At the r2SCAN+rVV10 shifted to the HSE06 gap level, C15H12ClN3O5 (P21) shows a refractive index at 589 nm (at 42° from a) of 1.81, a refractive index at 589 nm (along b) of 2.19 and a refractive index at 589 nm (at 37° from c) of 2.21.

At the DFT (r2SCAN) level, Au4 Mg2 Sc1 Zn1 (R-3m) shows a permittivity at 633 nm (ε1) of -13 and a permittivity at 633 nm (ε2) of 15.

According to r2SCAN+rVV10, K2 S6 Sb2 U1 (C2/m) has a distance to the next valence band of its spin of 0.00 eV.

According to r2SCAN+rVV10, Fr2 I1 Na1 (P4/mmm) has an interband ε2 (0.5 eV) of 28, an interband ε2 (0.75 eV) of 9.1, an interband ε2 (1 eV) of 3.1, an interband ε2 (1.25 eV) of 2.7, an interband ε2 (1.5 eV) of 5.6 and an interband ε2 (2 eV) of 1.9.

According to DFT (r2SCAN), BaTaTeO6 (P-31c) has a field gradient Vzz (Ba) of -3.26 ×10²¹ V/m², a field gradient's asymmetry (Ba) of 0.00, a quadrupole coupling size (Ba) of 18.6 MHz, a highest NQR line (Ba) of 9.30 MHz, a field gradient Vzz (Ta) of -1.55 ×10²¹ V/m² and a field gradient's asymmetry (Ta) of 0.00.

At the DFT (r2SCAN) level, Eu1 Ni1 Si2 (Cmcm) shows a states at the Fermi level of 0.58 per eV per atom.

According to DFT (r2SCAN), Cu1 Fe1 Sn1 Ti1 (F-43m) has an electrons per atom (filled shells, Ti 3d) of 3.0, a band centre from the Fermi level (filled shells, Ti 3d) of -2.01 eV, an electrons per atom (filled shells, Fe 3d) of 6.9, a band centre from the Fermi level (filled shells, Fe 3d) of -2.25 eV, an electrons per atom (filled shells, Cu 3d) of 9.7 and a band centre from the Fermi level (filled shells, Cu 3d) of -3.96 eV.

According to r2SCAN+rVV10, FrCu2BrCl2 (P21/m) has a nearest neighbours (Cu–Cl) of 2.31 Å, a nearest neighbours (Cu–Br) of 2.46 Å and a nearest neighbours (Fr–Cl) of 3.54 Å.

At the r2SCAN with spin–orbit coupling level, Co1 Cu1 Ni2 (R-3m) shows a spin magnetisation of 0.86 T.

At the DFT (r2SCAN) level, O10 Sr4 Ti3 (I4/mmm) shows a mean Bader basin volume (Sr) of 15.9 Å³, a mean Bader basin volume (Ti) of 6.7 Å³ and a mean Bader basin volume (O) of 13.1 Å³.

At the DFT (r2SCAN) level, Ta2FeNi9 (P4/mmm) shows a plasma frequency of 2.51 eV, a rms Fermi velocity of 2.01 ×10⁵ m/s, a resistivity times mean free path of 18.6 ×10⁻¹⁶ Ω m², a lowest plasma frequency of 1.96 eV, a highest plasma frequency of 2.74 eV and a resistivity times mean free path along best axis of 15.3 ×10⁻¹⁶ Ω m².

According to DFT (r2SCAN), Ga1 Mg2 Ni3 (P63/mmc) has a states at the Fermi level of 0.45 per eV per atom.